Simulation summary

Q: What does HSE give for P_Si-F_C in 4H-silicon carbide (4H host, Si-sublattice h site and C-sublattice k site, +1 charge state, spin-1/2, near-C1 symmetry)?
A: The combined contribution of all carbon atoms to the net spin magnetisation is 0.21 electrons, the combined contribution of all fluorine atoms to the net spin magnetisation is 0.07 electrons, the combined contribution of all phosphorus atoms to the net spin magnetisation is 0.08 electrons and the combined contribution of all silicon atoms to the net spin magnetisation is 0.63 electrons.